Relaxed structures from a DFT study of Fe on Ga's site at the Ga core of the perfect 60° dislocation in GaAs (F-43m)

They can include metastable forms and reference structures, such as a clean host or a free molecule. Learned potentials proposed many of the starting structures, and made any amorphous part.

The defect in the dipole's cell (As288FeGa287, charge +1, net moment 4 μB), relaxed in r2SCAN:
576
Lattice="18.9511 -19.7375 -0.8986 22.6495 19.7375 0.508 0 0 16.0337" pbc="T T T"
As 24.871 -0.424 -0.217
As 23.027 -3.704 0.009
Ga 18.343 -2.878 -0.003
Ga 25.332 -2.864 0.015
Ga 23.187 -6.167 0.139
As 16.105 -3.749 0.087
As 20.639 -16.86 0.215
Ga 23.024 -16.026 0.21
As 23.187 -13.56 0.238
As 25.602 -10.282 0.23
Ga 20.934 -9.446 0.223
As 20.88 -6.986 0.162
As 27.945 -6.941 0.202
Ga 16.271 -6.188 0.224
As 30.289 -3.5 0.176
Ga 16.143 -16.008 0.279
As 16.279 -13.56 0.333
Ga 25.553 -12.773 0.252
Ga 18.589 -12.728 0.269
As 18.628 -10.275 0.269
Ga 27.947 -9.459 0.269
Ga 30.284 -6.047 0.265
Ga 14.072 -9.469 0.389
As 14.013 -7.049 0.392
Ga 11.641 -3.013 0.421
As 11.135 -0.638 0.388
As 11.785 -10.277 0.515
Ga 32.758 -2.829 0.49
Ga 9.472 -6.364 0.625
As 7.159 -7.044 0.729
As 9.467 -3.983 0.75
As 40.393 -0.437 0.673
Ga 35.928 0.527 0.735
As 33.304 -0.353 0.76
Ga 5.161 -2.858 0.88
As 36.457 2.924 0.856
Fe 30.714 0.712 0.966
Ga 32.135 4.006 0.974
Ga 34.447 7.057 0.962
As 5.699 -0.442 1.076
Ga 8.13 0.329 1.072
Ga 1.181 0.444 1.054
As 8.821 2.74 1.14
As 29.956 2.993 1.14
As 32.125 6.387 1.057
As 11.315 5.994 1.25
Ga 27.568 7.073 1.249
Ga 29.812 10.288 1.168
Ga 11.36 3.443 1.266
As 25.322 6.183 1.349
Ga 13.653 6.91 1.325
As 13.656 9.431 1.272
As 27.525 9.493 1.264
Ga 15.997 10.261 1.347
Ga 25.326 13.586 1.343
Ga 25.471 3.738 1.396
As 18.409 6.149 1.405
Ga 20.714 6.98 1.4
As 20.668 9.442 1.375
Ga 22.972 10.278 1.352
As 23.022 12.736 1.382
As 16.054 12.753 1.352
Ga 18.413 13.55 1.398
As 25.493 16.038 1.424
As 14.451 -0.543 1.547
As 16.26 2.831 1.46
As 23.234 2.858 1.501
Ga 18.563 3.683 1.489
As 18.597 16.019 1.462
Ga 20.976 16.86 1.47
As 21.389 -0.438 1.749
As 28.596 -0.272 1.733
Ga 16.683 0.384 1.664
Ga 23.65 0.419 1.736
As 19.529 -3.712 2.023
Ga 21.805 -2.879 1.983
As 26.621 -3.639 2.059
Ga 14.934 -2.927 2.074
Ga 28.958 -2.739 2.106
Ga 19.541 -16.015 2.228
Ga 22.044 -12.729 2.243
As 22.097 -10.263 2.229
Ga 24.429 -9.449 2.224
As 17.426 -7.005 2.229
As 24.398 -6.969 2.159
Ga 19.705 -6.165 2.158
Ga 26.727 -6.129 2.183
As 17.196 -16.877 2.269
As 19.711 -13.558 2.266
As 29.115 -10.33 2.292
Ga 17.49 -9.449 2.278
As 31.468 -6.909 2.305
Ga 15.189 -12.709 2.353
As 15.202 -10.279 2.379
Ga 12.87 -6.257 2.415
Ga 33.839 -6.136 2.45
As 12.749 -3.845 2.404
Ga 10.638 -9.513 2.544
As 33.973 -3.639 2.498
As 10.612 -7.117 2.602
Ga 36.411 -2.874 2.565
As 36.912 -0.435 2.711
Ga 39.33 0.433 2.685
Ga 6.069 -6.205 2.758
Ga 8.454 -3.094 2.796
Ga 32.626 0.85 2.805
As 6.151 -3.775 2.859
Ga 35.472 3.83 2.892
As 2.253 -0.418 3.05
As 33.146 3.188 2.993
As 35.539 6.244 2.954
As 9.043 -0.728 3.099
Ga 4.639 0.435 3.078
As 5.2 2.861 3.11
Ga 7.653 3.616 3.139
Ga 30.99 7.122 3.095
As 30.964 9.522 3.149
Ga 28.804 3.831 3.164
As 7.758 6.107 3.162
As 28.738 6.256 3.209
Ga 10.139 6.879 3.233
As 12.671 2.701 3.308
As 24.114 9.453 3.347
Ga 12.485 10.298 3.257
Ga 26.393 10.306 3.281
As 26.422 12.741 3.331
Ga 13.149 0.232 3.43
As 26.623 2.896 3.403
Ga 14.994 3.63 3.421
As 14.882 6.115 3.353
As 21.888 6.158 3.409
Ga 17.208 6.961 3.396
Ga 24.166 7.002 3.356
As 17.178 9.44 3.36
Ga 19.506 10.26 3.38
As 19.564 12.728 3.399
Ga 21.894 13.561 3.396
Ga 24.42 16.885 3.443
As 19.779 2.856 3.516
Ga 22.053 3.703 3.485
As 22.081 16.021 3.463
Ga 27.188 0.497 3.643
As 17.911 -0.445 3.716
As 24.929 -0.421 3.744
Ga 20.174 0.41 3.707
As 23.029 -3.701 4.016
Ga 18.343 -2.877 4.004
Ga 25.335 -2.864 4.017
Ga 23.189 -6.166 4.147
As 16.105 -3.748 4.095
As 20.641 -16.861 4.223
Ga 23.025 -16.025 4.217
As 23.189 -13.559 4.246
As 25.606 -10.279 4.238
Ga 20.933 -9.446 4.231
As 20.881 -6.985 4.17
As 27.954 -6.93 4.212
Ga 16.272 -6.187 4.233
As 30.317 -3.462 4.186
Ga 16.127 -16.021 4.285
As 16.277 -13.57 4.341
Ga 25.554 -12.77 4.26
Ga 18.585 -12.732 4.278
As 18.627 -10.277 4.277
Ga 27.951 -9.451 4.277
Ga 30.292 -6.016 4.277
Ga 14.073 -9.465 4.4
As 14.014 -7.046 4.402
Ga 11.641 -3.013 4.429
As 11.135 -0.638 4.397
As 11.787 -10.27 4.527
Ga 32.812 -2.761 4.492
Ga 9.471 -6.365 4.634
As 7.158 -7.047 4.737
As 40.399 -0.438 4.676
Ga 35.866 0.476 4.719
As 9.466 -3.984 4.758
As 33.395 -0.309 4.757
Ga 5.16 -2.858 4.889
As 36.454 2.882 4.862
Ga 34.447 7.067 4.985
As 5.697 -0.442 5.085
Ga 8.128 0.329 5.081
Ga 1.183 0.444 5.058
As 8.821 2.74 5.149
Ga 32.123 4.007 5.073
As 32.133 6.388 5.082
As 29.914 3.104 5.179
Ga 27.575 7.055 5.23
Ga 29.812 10.285 5.176
Ga 11.361 3.444 5.274
As 11.316 5.995 5.258
Ga 13.653 6.912 5.334
As 13.656 9.434 5.282
As 27.528 9.479 5.258
Ga 25.465 3.732 5.409
As 18.41 6.15 5.413
As 25.325 6.178 5.352
Ga 20.715 6.98 5.409
As 20.668 9.443 5.384
Ga 15.998 10.264 5.354
Ga 22.973 10.278 5.359
As 23.021 12.736 5.391
As 16.054 12.757 5.359
Ga 18.413 13.554 5.404
Ga 25.326 13.586 5.352
As 25.491 16.039 5.433
As 16.261 2.831 5.468
As 23.23 2.855 5.5
Ga 18.564 3.683 5.495
As 18.595 16.023 5.463
Ga 20.975 16.86 5.475
As 14.451 -0.542 5.556
As 21.403 -0.438 5.739
Ga 16.684 0.384 5.672
Ga 23.672 0.418 5.703
As 28.298 -0.37 5.766
As 19.528 -3.712 6.03
Ga 21.805 -2.879 5.989
As 26.609 -3.662 6.067
Ga 14.935 -2.926 6.082
Ga 28.952 -2.783 6.127
Ga 30.261 0.909 6.131
Ga 19.536 -16.018 6.234
As 22.094 -10.267 6.237
Ga 24.425 -9.455 6.232
As 17.426 -7.006 6.236
As 24.391 -6.979 6.167
Ga 19.705 -6.166 6.166
Ga 26.716 -6.142 6.192
As 17.195 -16.88 6.273
As 19.71 -13.561 6.274
Ga 22.042 -12.732 6.251
As 29.117 -10.326 6.3
Ga 17.489 -9.451 6.286
As 31.471 -6.899 6.312
Ga 15.187 -12.715 6.361
As 15.203 -10.283 6.387
Ga 12.871 -6.254 6.424
As 12.749 -3.843 6.412
Ga 33.842 -6.124 6.456
As 33.989 -3.63 6.501
Ga 10.639 -9.507 6.555
As 10.613 -7.111 6.611
Ga 36.424 -2.865 6.575
As 36.931 -0.43 6.697
Ga 39.327 0.429 6.685
Ga 6.069 -6.206 6.766
Ga 8.454 -3.094 6.804
As 6.15 -3.776 6.867
Ga 32.55 0.754 6.861
Ga 35.47 3.81 6.892
As 33.184 3.098 7.012
As 35.545 6.227 6.962
As 9.043 -0.728 7.107
As 2.248 -0.417 7.06
Ga 4.635 0.436 7.087
As 5.2 2.861 7.118
Ga 7.652 3.617 7.147
Ga 30.992 7.134 7.11
Ga 28.757 3.92 7.18
As 7.759 6.108 7.17
As 28.718 6.322 7.236
Ga 10.139 6.881 7.241
As 30.964 9.532 7.161
As 12.673 2.702 7.317
Ga 12.486 10.306 7.265
Ga 26.397 10.295 7.283
As 26.423 12.733 7.337
Ga 13.149 0.232 7.439
As 26.605 2.908 7.427
Ga 14.996 3.63 7.43
As 14.883 6.116 7.361
As 21.891 6.156 7.415
Ga 17.21 6.962 7.404
Ga 24.17 7.002 7.363
As 17.178 9.442 7.368
As 24.115 9.451 7.354
Ga 19.506 10.263 7.388
As 19.562 12.732 7.407
Ga 21.892 13.563 7.404
As 19.78 2.855 7.523
Ga 22.054 3.699 7.493
As 22.077 16.024 7.471
Ga 24.416 16.887 7.452
As 17.919 -0.444 7.719
Ga 20.184 0.409 7.706
Ga 27.044 0.489 7.708
As 24.829 -0.44 7.776
As 23.019 -3.711 8.024
Ga 18.343 -2.878 8.012
Ga 25.324 -2.876 8.023
As 16.105 -3.749 8.103
As 20.639 -16.861 8.23
Ga 23.023 -16.026 8.225
As 25.606 -10.279 8.246
Ga 20.931 -9.45 8.239
As 20.876 -6.991 8.178
As 27.956 -6.93 8.22
Ga 16.272 -6.188 8.24
Ga 23.183 -6.174 8.155
As 30.333 -3.449 8.201
Ga 16.128 -16.026 8.293
As 16.279 -13.574 8.348
As 23.188 -13.56 8.254
Ga 25.554 -12.77 8.268
Ga 18.584 -12.735 8.286
As 18.626 -10.281 8.285
Ga 27.952 -9.45 8.285
Ga 30.295 -6.008 8.286
Ga 14.072 -9.468 8.406
As 14.014 -7.048 8.409
Ga 11.641 -3.011 8.438
As 11.135 -0.636 8.406
As 11.788 -10.276 8.533
Ga 32.857 -2.751 8.51
Ga 9.471 -6.362 8.643
As 7.158 -7.043 8.747
As 40.39 -0.433 8.688
Ga 35.904 0.451 8.726
As 9.467 -3.982 8.767
As 33.509 -0.332 8.777
Ga 5.158 -2.857 8.896
As 36.467 2.871 8.866
Ga 32.135 3.986 9.04
Ga 34.446 7.059 8.985
As 5.694 -0.441 9.093
Ga 8.127 0.33 9.089
Ga 1.174 0.444 9.069
As 32.134 6.372 9.084
As 8.82 2.741 9.157
As 29.9 3.127 9.164
Ga 29.811 10.289 9.187
Ga 11.361 3.445 9.282
As 11.316 5.996 9.266
Ga 13.654 6.913 9.341
Ga 27.563 7.076 9.263
As 13.657 9.436 9.289
As 27.523 9.495 9.279
Ga 25.452 3.741 9.426
As 18.412 6.149 9.421
As 25.318 6.185 9.368
Ga 20.718 6.98 9.416
As 20.669 9.443 9.392
Ga 15.998 10.269 9.362
Ga 22.974 10.278 9.367
As 23.02 12.737 9.399
As 16.053 12.763 9.368
Ga 18.412 13.558 9.415
Ga 25.326 13.584 9.358
As 25.489 16.038 9.44
As 16.265 2.831 9.477
As 23.22 2.857 9.518
Ga 18.569 3.683 9.505
As 18.596 16.027 9.478
Ga 20.974 16.864 9.486
As 14.456 -0.541 9.563
Ga 16.691 0.384 9.679
Ga 23.629 0.418 9.741
As 21.374 -0.443 9.762
As 28.272 -0.367 9.767
As 19.524 -3.716 10.039
Ga 21.8 -2.883 9.998
Ga 30.254 0.907 10.038
As 26.601 -3.666 10.074
Ga 14.936 -2.926 10.09
Ga 28.939 -2.78 10.123
Ga 19.539 -16.019 10.243
As 22.093 -10.269 10.246
Ga 24.424 -9.457 10.24
As 17.423 -7.008 10.245
As 24.388 -6.981 10.175
Ga 19.702 -6.169 10.174
Ga 26.714 -6.146 10.198
As 17.201 -16.881 10.282
As 19.711 -13.562 10.282
Ga 22.042 -12.733 10.259
As 29.116 -10.328 10.309
Ga 17.487 -9.453 10.294
As 31.471 -6.902 10.32
Ga 15.186 -12.718 10.365
As 15.202 -10.286 10.394
Ga 12.872 -6.254 10.431
As 12.75 -3.843 10.42
Ga 33.842 -6.13 10.471
As 33.992 -3.638 10.529
Ga 10.639 -9.509 10.559
As 10.614 -7.113 10.618
Ga 36.425 -2.865 10.594
As 36.935 -0.431 10.73
Ga 39.327 0.428 10.711
Ga 6.068 -6.202 10.774
Ga 8.454 -3.093 10.813
Ga 32.534 0.74 10.79
As 6.15 -3.772 10.875
Ga 35.465 3.803 10.882
As 33.178 3.084 11
As 35.543 6.222 10.964
As 9.044 -0.727 11.116
As 2.244 -0.416 11.069
Ga 4.633 0.436 11.096
As 5.198 2.861 11.126
Ga 30.996 7.127 11.109
Ga 7.651 3.616 11.156
Ga 28.763 3.898 11.195
As 7.758 6.107 11.178
As 28.724 6.307 11.249
Ga 10.139 6.88 11.249
As 30.965 9.526 11.167
As 12.673 2.702 11.324
Ga 12.485 10.303 11.272
Ga 26.391 10.307 11.298
As 26.421 12.742 11.348
Ga 13.151 0.233 11.446
As 26.604 2.91 11.439
Ga 14.996 3.63 11.437
As 14.884 6.115 11.368
As 21.888 6.158 11.428
Ga 17.21 6.962 11.411
Ga 24.166 7.004 11.378
As 17.178 9.443 11.375
As 24.113 9.454 11.365
Ga 19.506 10.264 11.396
As 19.562 12.733 11.417
Ga 21.892 13.565 11.413
As 19.782 2.856 11.538
Ga 22.056 3.702 11.512
As 22.076 16.025 11.482
Ga 24.416 16.886 11.461
As 17.913 -0.445 11.735
Ga 20.176 0.41 11.73
Ga 27.053 0.496 11.724
As 24.836 -0.437 11.79
As 23.018 -3.711 12.034
Ga 18.343 -2.878 12.022
Ga 25.321 -2.875 12.033
As 16.105 -3.749 12.112
As 20.638 -16.861 12.241
Ga 23.023 -16.027 12.236
Ga 20.93 -9.45 12.248
As 20.876 -6.991 12.187
As 27.95 -6.935 12.227
Ga 16.272 -6.188 12.249
Ga 23.182 -6.174 12.163
As 30.314 -3.464 12.201
Ga 16.132 -16.024 12.295
As 23.188 -13.561 12.263
Ga 25.553 -12.772 12.277
Ga 18.585 -12.734 12.293
As 18.625 -10.28 12.293
As 25.604 -10.282 12.255
Ga 27.95 -9.455 12.294
Ga 30.289 -6.021 12.292
As 16.278 -13.572 12.355
Ga 14.073 -9.468 12.412
As 14.014 -7.048 12.417
Ga 11.642 -3.011 12.446
As 11.136 -0.636 12.413
As 11.788 -10.274 12.539
Ga 32.817 -2.772 12.522
Ga 9.472 -6.363 12.65
As 40.39 -0.435 12.708
Ga 35.863 0.465 12.737
As 7.158 -7.041 12.753
As 9.467 -3.982 12.775
As 33.422 -0.327 12.767
Ga 5.159 -2.857 12.906
As 36.466 2.875 12.863
Ga 32.147 3.983 13.023
Ga 34.448 7.061 12.984
As 5.696 -0.441 13.101
Ga 8.129 0.33 13.097
Ga 1.177 0.444 13.085
As 32.136 6.369 13.088
As 8.82 2.74 13.165
As 29.92 3.118 13.189
Ga 29.811 10.292 13.19
Ga 11.361 3.443 13.29
As 11.316 5.994 13.274
Ga 13.654 6.91 13.348
Ga 27.563 7.076 13.265
As 13.657 9.431 13.296
As 27.524 9.495 13.286
As 18.41 6.15 13.43
As 25.321 6.182 13.38
Ga 20.715 6.98 13.427
As 20.668 9.443 13.4
Ga 15.999 10.263 13.372
Ga 22.972 10.28 13.377
As 23.021 12.738 13.407
As 16.055 12.755 13.379
Ga 18.413 13.556 13.427
Ga 25.325 13.587 13.37
As 25.491 16.04 13.449
As 16.261 2.831 13.486
As 23.236 2.86 13.535
Ga 18.564 3.684 13.515
Ga 25.474 3.737 13.453
As 18.593 16.026 13.496
Ga 20.972 16.862 13.501
As 14.452 -0.542 13.573
Ga 16.684 0.384 13.691
As 21.391 -0.437 13.778
As 28.279 -0.374 13.781
Ga 23.652 0.423 13.762
As 19.528 -3.712 14.049
Ga 21.804 -2.879 14.01
As 26.598 -3.665 14.083
Ga 14.936 -2.927 14.099
Ga 28.938 -2.792 14.13
Ga 24.423 -9.457 14.249
As 24.387 -6.981 14.184
Ga 19.705 -6.166 14.184
Ga 26.712 -6.147 14.206
Ga 30.184 0.96 14.236
As 17.191 -16.877 14.293
Ga 19.537 -16.017 14.254
As 19.709 -13.56 14.291
Ga 22.042 -12.733 14.268
As 22.093 -10.268 14.254
As 29.115 -10.331 14.317
Ga 17.49 -9.449 14.302
As 17.425 -7.005 14.253
As 31.468 -6.913 14.325
Ga 15.191 -12.71 14.372
As 15.204 -10.28 14.402
Ga 12.872 -6.254 14.439
As 12.75 -3.843 14.429
Ga 33.838 -6.139 14.478
As 33.973 -3.643 14.535
Ga 10.642 -9.506 14.566
As 10.615 -7.111 14.627
Ga 36.407 -2.872 14.609
As 36.891 -0.427 14.739
Ga 39.317 0.434 14.722
Ga 6.069 -6.205 14.783
Ga 8.455 -3.094 14.821
Ga 32.587 0.789 14.797
As 6.151 -3.775 14.884
Ga 35.494 3.823 14.876
As 33.202 3.121 15
As 35.546 6.237 14.969
As 9.043 -0.728 15.124
As 2.253 -0.417 15.078
Ga 4.639 0.436 15.105
As 5.2 2.861 15.135
Ga 30.995 7.143 15.106
Ga 7.652 3.616 15.164
Ga 28.808 3.926 15.224
As 7.758 6.107 15.187
As 30.967 9.538 15.171
As 12.672 2.701 15.333
As 28.726 6.327 15.258
Ga 10.139 6.878 15.258
Ga 12.485 10.296 15.279
Ga 26.394 10.303 15.308
Ga 14.994 3.63 15.446
As 14.882 6.115 15.377
As 21.889 6.158 15.436
Ga 17.208 6.96 15.421
Ga 24.166 7.007 15.385
As 17.178 9.439 15.385
As 24.113 9.455 15.373
Ga 19.506 10.26 15.405
As 19.564 12.728 15.425
As 26.422 12.739 15.357
Ga 21.893 13.561 15.423
Ga 13.149 0.232 15.455
As 19.778 2.856 15.544
As 26.651 2.896 15.455
Ga 22.053 3.701 15.519
As 22.081 16.021 15.49
Ga 24.419 16.887 15.47
As 17.913 -0.445 15.743
Ga 20.176 0.411 15.737
Ga 27.118 0.467 15.793
